| Crystal | Space group | Case | Functional | Remark | Result |
|---|---|---|---|---|---|
| SiC | P63mc | Al substituting for Si at the 90° Si-core basal Shockley partial, 4H polytype, Burgers vector 1/3⟨1-100⟩, line along ⟨11-20⟩, glide plane (0001), core structure: glide set, with the single-period reconstruction, one defect per 12.3 Å of line | HSE06 on r2SCAN geometries | the same calculation in r2SCAN missed its lab check in Si | defect–dislocation interaction energy, attraction counted as positive, Fermi energy 0.76 eV above the valence band edge 1.66 eV; defect–dislocation interaction energy, attraction counted as positive, Fermi energy 2.61 eV above the valence band edge 0.47 eV |
| Si | Fd-3m | Cr_Si at the extrinsic Frank partial, Burgers vector 1/3⟨111⟩, line along ⟨110⟩, fault plane (111), core structure: 5/7 ring, with every atom fourfold, one defect per 15.4 Å of line | HSE06 on r2SCAN geometries | the same calculation in r2SCAN missed its lab check | E_b to the dislocation (q = 0, E_b > 0 attractive) 1.72 eV; E_b to the dislocation (q = -1, E_b > 0 attractive) 1.94 eV |